Calculated properties

orthorhombic Fe₆GaTi₅ [Cmmm, orthorhombic], double counting: fixed, bands: pbesol, kelvin: 600 by PBEsol+DMFT at 600 K with a fixed double counting, paramagnetic -> paramagnetic DMFT band gap 0.0 eV, DMFT mass enhancement 1/Z 1.27, Sommerfeld coefficient γ per formula unit from DMFT 16.5 mJ/(mol K²), maximum persistent local moment μ_loc (one Cartesian component, paramagnetic DMFT) 0.16 μB, largest equal-time local moment along one axis in DMFT 1.67 μB
cubic Cr₃Ru₄Zn [Im3̄m, cubic], double counting: fixed, bands: pbesol, kelvin: 600 by PBEsol+DMFT at 600 K with a fixed double counting, paramagnetic -> paramagnetic DMFT band gap 0.0 eV, DMFT mass enhancement 1/Z 2.22, Sommerfeld coefficient γ per formula unit from DMFT 74.1 mJ/(mol K²), maximum persistent local moment μ_loc (one Cartesian component, paramagnetic DMFT) 1.43 μB, largest equal-time local moment along one axis in DMFT 2.46 μB
Zr2VMn3 [P63/mmc], double counting: fixed, bands: r2scan, kelvin: 600 by r2SCAN+DMFT at 600 K with a fixed double counting, paramagnetic -> paramagnetic DMFT band gap 0.0 eV, maximum persistent local moment μ_loc (one Cartesian component, paramagnetic DMFT) 0.83 μB, largest equal-time local moment along one axis in DMFT 2.27 μB
tetragonal AuCu₂Ni₂Pd₃ [P4mm, tetragonal] by r2SCAN+DMFT at 600 K with a fixed double counting, paramagnetic -> paramagnetic DMFT band gap 0.0 eV, largest equal-time local moment along one axis in DMFT 1.03 μB, maximum persistent local moment μ_loc (one Cartesian component, paramagnetic DMFT) 0.42 μB
tetragonal La₃N₁₀Sr₂Ti₂V₂ [I4/mmm, tetragonal], double counting: fixed, bands: pbesol, kelvin: 600 by PBEsol+DMFT at 600 K with a fixed double counting, paramagnetic -> paramagnetic DMFT band gap 0.0 eV, DMFT mass enhancement 1/Z 1.10, Sommerfeld coefficient γ per formula unit from DMFT 4.8 mJ/(mol K²), maximum persistent local moment μ_loc (one Cartesian component, paramagnetic DMFT) 0.09 μB, largest equal-time local moment along one axis in DMFT 1.61 μB
monoclinic Nb₃Te₄V₂ [C2/m, monoclinic], double counting: fixed, bands: r2scan, kelvin: 600 by r2SCAN+DMFT at 600 K with a fixed double counting, paramagnetic -> paramagnetic DMFT band gap 0.0 eV, DMFT mass enhancement 1/Z 1.47, Sommerfeld coefficient γ per formula unit from DMFT 21.8 mJ/(mol K²), maximum persistent local moment μ_loc (one Cartesian component, paramagnetic DMFT) 0.64 μB, largest equal-time local moment along one axis in DMFT 2.00 μB
orthorhombic C₅Ca₂Co₅LuY₂ [Pmmm, orthorhombic] by r2SCAN+DMFT at 600 K with a fixed double counting, paramagnetic -> paramagnetic DMFT band gap 0.0 eV
orthorhombic FeGa₂Rh₃TiZn [Pmm2, orthorhombic], double counting: fixed, kelvin: 600 by PBEsol+DMFT at 600 K with a fixed double counting, paramagnetic -> paramagnetic DMFT band gap 0.0 eV, DMFT mass enhancement 1/Z 1.40, Sommerfeld coefficient γ per formula unit from DMFT 7.1 mJ/(mol K²), maximum persistent local moment μ_loc (one Cartesian component, paramagnetic DMFT) 0.50 μB, largest equal-time local moment along one axis in DMFT 1.84 μB
trigonal Fe₃GaNbZr [P3̄m1, trigonal], double counting: fixed, bands: r2scan, kelvin: 600 by r2SCAN+DMFT at 600 K with a fixed double counting, paramagnetic -> paramagnetic DMFT band gap 0.0 eV, maximum persistent local moment μ_loc (one Cartesian component, paramagnetic DMFT) 1.06 μB, largest equal-time local moment along one axis in DMFT 2.04 μB
tetragonal O₆RuSb₂ [P4₂/mnm, tetragonal], double counting: following, bands: r2scan, kelvin: 600 by r2SCAN+DMFT at 600 K, paramagnetic -> paramagnetic DMFT band gap 0.0 eV, maximum persistent local moment μ_loc (one Cartesian component, paramagnetic DMFT) 0.14 μB, largest equal-time local moment along one axis in DMFT 0.93 μB
rhombohedral Co₃Pd₄Sc₃Sn₄Zr [R3m, rhombohedral], double counting: fixed, bands: r2scan, kelvin: 600 by r2SCAN+DMFT at 600 K with a fixed double counting, paramagnetic -> paramagnetic DMFT band gap 0.0 eV, maximum persistent local moment μ_loc (one Cartesian component, paramagnetic DMFT) 0.92 μB, largest equal-time local moment along one axis in DMFT 1.52 μB
cubic AlMn₂Nb [Fm3̄m, cubic], double counting: fixed, bands: r2scan, kelvin: 600 by r2SCAN+DMFT at 600 K with a fixed double counting, paramagnetic -> paramagnetic DMFT band gap 0.0 eV, maximum persistent local moment μ_loc (one Cartesian component, paramagnetic DMFT) 0.79 μB, largest equal-time local moment along one axis in DMFT 2.02 μB